Calculated properties

PBE run on CaMgC4 in Cm, (010) surface, 5.5 Å film finished: CBM depth below vacuum = 3.41 eV
LDA run on cesium copper silver oxide (Cs6CuAgO2) in P-6m2 finished: V/N = 34.9 Å^3/atom